| formula | symmetry | system | theory | remark | result | lab value |
|---|---|---|---|---|---|---|
| Al4InGaN2As4 | Cm | - | PET-OMAD-S (machine-learned potential) | - | ΔH$_{f}$ -0.28 eV/atom | - |
| SnPtS$_{3}$Se | C2/m, No. 12 | neutral S-on-Se antisite (S$_{Se}$), 48-atom simulation cell, with respect to the elemental phases | r²SCAN | - | formation enthalpy -0.03 eV | - |
| Mg$_{3}$GaAlN$_{4}$ | Cc, No. 9 | neutral Al-on-Mg antisite (Al$_{Mg}$) (site 3 of 3), 36-atom supercell | GGA-PBEsol | - | mean radial displacement of the defect's first coordination shell (positive outward) -0.050 Å; largest displacement magnitude among host-lattice atoms 0.249 Å | - |
| hcp Ag | P63/mmc | Mn substituting for Ag, 1 in 36 | r²SCAN | - | DOS near E$_{F}$ (about ±0.4 eV) 0.269 states/eV per atom; spin polarization ratio near the Fermi energy -3.55 %; largest atomic spin magnetic moment 4.308 Bohr magnetons | - |
| Mg$_{6}$ZnIn$_{2}$ | P$\bar{6}$2m, No. 189 | (10$\bar{1}$0) surface, d$_{slab}$ = 21.0 Å | r²SCAN | doubtful | DOS near E$_{F}$ (about ±0.2 eV) 0.374 states/eV per atom | - |
| Fe$_{4}$CoPt$_{3}$ | C2/m, No. 12 | Ag-for-Pt substitution (Ag$_{Pt}$) (next to 4 Co and 8 Fe), sublattice concentration 1/12 | GGA-PBEsol | - | ΔE$_{sub}$ 1.42 eV | - |
| ordered BaPbHf$_{0.5}$Zr$_{1.5}$O$_{6}$ | P$\bar{4}$m2, No. 115 | - | r²SCAN | - | mean atomic volume 14.6 Å3/atom | - |
| ordered SrCaSi$_{0.75}$Ge$_{0.25}$ | I4mm, No. 107 | - | SevenNet-l3i5 (machine-learned potential) | - | polycrystalline transverse sound velocity 2.311 km/s; elastic-constant Debye temperature T$_{D}$ 242.7 K | - |
| WRhPt3Ni | Cmcm | (010) surface, 14.0 Å film | HSE | doubtful: it includes the strain energy of another functional's geometry | E$_{surf}$ 1.36 J/m2 | - |
| Cu$_{2}$SiSeTe$_{2}$ | Cmc2$_{1}$, No. 36 | - | PET-OMAD-S (machine-learned potential) | - | bulk modulus 63 GPa | - |
| TaNb$_{2}$As | I$\bar{4}$, No. 82 | (110) surface, d$_{slab}$ = 14.5 Å | r²SCAN | - | E$_{vac}$ − E$_{F}$ 3.72 eV | - |
| cubic Mg$_{2}$Ge | - | - | DD-RSH-CAM | - | theoretical widest band gap in the vicinity of the Fermi level 0.449 eV; theoretical energy gap between occupied and unoccupied states 0.449 eV | band gap 0.54 eV (antifluorite, 298 K) |
| Y$_{2}$Fe$_{3}$Si | P6$_{3}$/mmc, No. 194 | (10$\bar{1}$0) surface, d$_{slab}$ = 8.8 Å | GGA-PBEsol | - | net magnetic moment μ 0.85 μ_B/atom | - |
| Au$_{7}$InSn$_{2}$Sb$_{2}$ | Fmmm, No. 69 | Ag-for-Au substitution (Ag$_{Au}$) (6-fold site), sublattice concentration 1/14 | rev-vdW-DF2 | - | DOS near E$_{F}$ (about ±0.4 eV) 0.444 states/eV per atom | - |
| Ta$_{2}$WMn | Pmma, No. 51 | - | MACE-MPA-0 (machine-learned potential) | - | bulk modulus 291 GPa | - |
| Mn$_{5}$Ga$_{6}$ | Immm, No. 71 | (010) surface, d$_{slab}$ = 9.2 Å | r²SCAN+rVV10 | - | DOS near E$_{F}$ (about ±0.2 eV) 0.520 states/eV per atom; spin polarization ratio near the Fermi energy -40.80 %; largest atomic spin magnetic moment 4.155 Bohr magnetons | - |